Calculated properties

At the LDA (VWN) level, a sheet of 1T-SnSe2 (space group P-3m1) (4 layers) shows a theoretical smallest direct gap of 0.745 eV. When bulk SnSe2 (CdI2 type, P-3m1) is measured, the smallest direct gap is 1.62 eV (single crystal, 300 K, forbidden direct transitions, optical absorption edge).

At the DFT-PBE level, a (001) slab of cubic In (indium) (space group Im-3m, #229) (thickness t = 13.3 Å) shows a N(E) within ~0.2 eV of E_F of 0.641 states/eV per atom.

According to DFT-PBEsol, the (010) surface of ZrAs2 (space group Pnma) (7.3 Å film) has a work function of 4.27 eV.

According to DFT (LDA), a sheet of ZrSnSTe2Se has a work function of 5.61 eV.

At the DFT (LDA) level, the (11-20) surface of AlBAs2 (space group R3m) (9.1 Å film) shows an ionization potential of 5.09 eV.

At the revTPSS level, the trigonal Al2InP2As(11-20) surface (space group P3m1, #156) (thickness t = 8.0 Å) shows a CBM depth below vacuum of 4.18 eV.

According to DFT-PBE, trigonal AlGa4B3N4As4 (space group P3m1, #156) (remark: doubtful: it includes the strain energy of another functional's geometry) has an E_form of -0.16 eV atom⁻¹.

According to DFT-PBE, the monoclinic GaInO3(100) surface (thickness t = 19.0 Å) has an ionization potential of 6.64 eV.

According to DFT-PBE, the point defect Sn_Si (next to 2 Pd, 4 Pt and 2 Si) in orthorhombic PdPtSi2 (space group Pmc21, #26) (doped with 6.25% tin, biaxially strained by +2.4% in the ordered crystal's own (010) plane) has an a of 3.642 Å, a b lattice parameter of 6.018 Å, a unit cell dimension c of 5.759 Å, an average of the 8 shortest interatomic distances from the doping site of 2.785 Å and a change in cell volume per atom of 1.244 %.

At the DFT-PBE level, the neutral point defect v_Al in trigonal ordered Ga0.5Al0.5N (space group P3m1, #156) (36 atoms/cell) shows an average nearest-neighbor outward relaxation at the defect site of 0.247 Å and a maximum atomic displacement in the host lattice of 0.256 Å.

According to r2SCAN+rVV10, a (110) film of SrCd (about 11 Å thick) has a work function of 2.95 eV.

According to DFT-PBE, monoclinic ordered AlP0.25Sb0.75 (space group Cm, #8) has an ω_max(Γ) of the simulation cell of 389.4 1/cm.

According to DFT-PBEsol, trigonal Zn4Mg2S3Te3 (space group P3m1, #156) has a theoretical largest gap near E_F of 0.622 eV and a theoretical gap between the highest occupied and lowest unoccupied levels of 0.622 eV.

At the DFT-r2SCAN level, the point defect Hf_Zr in rhombohedral Zr3CN (space group R-3, #148) (1 out of 18) shows a N(E) within ~0.4 eV of E_F of 0.572 states/eV per atom.

At the DFT (LDA) level, a neutral N vacancy in LiBa3N (space group P63/mmc) (30-atom cell, from the pure elements) (remark: doubtful: it includes the strain energy of another functional's geometry) shows an E_f of 2.53 eV.

At the DFT-PBEsol level, the (11-20) surface of InAlO3 (space group R3c) (7.7 Å film) shows an average nearest-neighbour interatomic distance of 1.910 Å, a film thickness (nucleus to nucleus) of 6.994 Å and a minimum nearest-neighbour distance of 1.807 Å.

According to PBE0@PBE, the B1 rubidium bromide(110) surface (thickness t = 4.8 Å) has a CBM depth below vacuum of 1.09 eV.

At the DFT-PBEsol level, the (001) surface of Mg2MnB6 (space group C2/m) (18.4 Å film) shows a net spin moment of 0.27 μ_B/atom.

According to LAK, the point defect Se_P in hexagonal ZnCdPF (space group P-6m2, #187) (1 out of 8) (remark: doubtful: the cell isn't fully relaxed) has a N(E) within ~0.4 eV of E_F of 0.047 states/eV per atom.

At the DFT-PBE level, Ga substituting for Pt in CoPtSi4 (space group R-3m) (14.3% Ga) shows a N(E) within ~0.4 eV of E_F of 0.234 states/eV per atom.

At the DFT-PBEsol level, Nb substituting for Zr in C15 ZrV2 (space group Fd-3m) (1 in 8) shows a substitution energy E_sub of -0.20 eV.

According to DFT-PBE, an ultrathin sheet of NiPSe2S (remark: not the ground state) has a work function of 4.99 eV.

According to DFT-r2SCAN, the point defect S_N (site 4 of 4) in hexagonal ordered W0.375Mo0.625N (space group P-6m2, #187) (12.5% S substitution) has a N(E) within ~0.4 eV of E_F of 0.465 states/eV per atom.

At the DFT-PBEsol level, the tetragonal ordered In0.5Al0.5N(110) surface (space group I-42d, #122) (thickness t = 10.0 Å) shows a specific surface energy of 1.92 J/m^2.